{"formula": "tetragonal LuScCu2O2Te2", "sg": "P4mm", "case": "at the lattice parameters of LuScCu2O2Se2", "xc": "HSE06 hybrid DFT", "remark": "without LO-TO splitting", "highest optical phonon frequency at Γ [cm-1]": 569}
{"formula": "TaV2SiC4", "sg": "P3m1", "xc": "mBEEF", "volume [Å3/atom]": 11.7}
{"formula": "WIrTiAl", "sg": "F-43m", "case": "on the lattice of NbIrTiAl", "xc": "vdW-DF-C09", "net magnetization [μB per atom]": 0.00}
{"formula": "cubic ScCuZnAl", "sg": "F-43m", "xc": "DFT (PBEsol)", "lowest zone-centre optic mode frequency (negative when imaginary) [cm-1]": 130.8, "electron-phonon coupling constant λ": 0.268, "electron MFP at room temperature [nm]": 11.91}